Calculated properties

* Ag2GeS2Se [Cmc21], (110) surface, 18.0 Å film: vdW-DF3-opt2 valence band maximum below the vacuum level 5.8 eV
* As₂CeNi₂ [P4/nmm], neutral V_Ni center (5-fold site), calculated in a cell of 30 atoms: r²SCAN (remark: doubtful: the cell isn't fully relaxed) density of states within about 0.4 eV of the Fermi energy 0.875 states/eV per atom, total spin magnetic moment of the cell 0.030 μB, largest local magnetic moment (spin contribution) 0.782 μB
* Nb2CN [P-6m2], O substituting for N (site 2 of 2), 1 in 12: r2SCAN+D3(BJ)-ATM density of states within about 0.4 eV of the Fermi energy 0.421 states/eV per atom
* H₃Lu₃Se₂Te [R32]: PET-OMAD-S (machine-learned potential) volume per atom 16 A^3/atom
* CrMg₂S₈Y₃ [R-3m], neutral V_S center (next to 1 Mg and 3 Y), calculated in a cell of 28 atoms: HSE06 theoretical widest gap in the density of states around EF 1.158 eV, total spin magnetic moment of the cell 6 μB, largest local magnetic moment (spin contribution) 3.068 μB
* MoNb₂Se₆ [C2/m], atomically thin sheet, 1-layer-thick film: r²SCAN theoretical energy band gap 0.0 eV
* (10-10)-oriented In₃La₃Rh₂ surface [P-62m], 6.6 Å thin film: r2SCAN+SOC (remark: doubtful) density of states within about 0.2 eV of the Fermi energy 0.717 states/eV per atom
* Mg₃Zr [P4/mmm], neutral Krᵢ center, calculated in a cell of 48 atoms: r²SCAN density of states within about 0.4 eV of the Fermi energy 0.534 states/eV per atom
* (0001)-oriented Pt₂Te surface [P6₃/mmc], 4.3 Å thin film: HISS (remark: doubtful: it includes the strain energy of another functional's geometry) E_surf 2.0 J/m2
* Ru2AgCuNi2 [Pm]: HSEsol density of states within about 0.4 eV of the Fermi energy 0.387 states/eV per atom, spin polarisation near the Fermi level -34.86 %, largest local magnetic moment (spin contribution) 1.913 μB
* (1 0 0)-oriented Ag₂Cu₇ surface [C2/m], 10.4 Å thin film: HSE06 theoretical energy band gap 0.0 eV
* BCaNi₄ [P6/mmm], C_B center, 1/6 substitution: GGA-PBEsol density of states within about 0.4 eV of the Fermi energy 0.869 states/eV per atom
* V2Mo2Ge3Si5 [Amm2], Hf substituting for V (next to 3 Ge and 7 Si), 1 in 6: r2SCAN+rVV10 density of states within about 0.4 eV of the Fermi energy 0.319 states/eV per atom
* Al₂GaInP₄ [P222₁], Se_P center (next to 4 Al), 1/16 substitution: GGA-PBEsol substitutional energy 0.5 eV
* Y3CuAl3Si2 [P-62m], (10-10) surface, 11.9 Å film: GGA-PBEsol (remark: doubtful) density of states within about 0.2 eV of the Fermi energy 0.496 states/eV per atom
* (0 1 0)-oriented ordered BaSn₀.₅Ge₀.₅ surface [Amm2], 10.3 Å thin film: GGA-PBEsol work function Φ 2.7 eV
* (11-20)-oriented AgAuCs₂Te₂ surface [P-6m2], 9.5 Å thin film: LDA theoretical energy band gap 1.6 eV
* (10-10)-oriented Al₃CoSn₂Y₃ surface [P-62m], 18.6 Å thin film: GGA-PBEsol work function Φ 3.6 eV
* CaCuW2O8 [P-1], F substituting for O (site 4 of 4), 1 in 32: r²SCAN theoretical widest gap in the density of states around EF 1.337 eV, theoretical energy gap between occupied and unoccupied states 0.000 eV
* MgNi5 [Cmmm], (010) surface, 10.7 Å film: GGA-PBEsol E_surf 2.7 J/m2
* (1 0 1)-oriented anatase O₂Ti surface, 14.0 Å thin film: LDA electron affinity (EA) 5.3 eV; vs observed: O2Ti (anatase, I41/amd): electron affinity = 3.9 eV
* Ga3Al2P3Sb2 [Imm2], (100) surface, 8.1 Å film: HSE06 theoretical minimum direct band gap 1.630 eV
* (1 0 0)-oriented Al₇Ca₃Mg₂ surface [C2/m], 9.2 Å thin film: HSE03 (remark: doubtful: it includes the strain energy of another functional's geometry) E_surf 0.8 J/m2
* (11-20)-oriented AuH₂Li surface [R-3m], 4.7 Å thin film: GGA-PBEsol E_surf 0.4 J/m2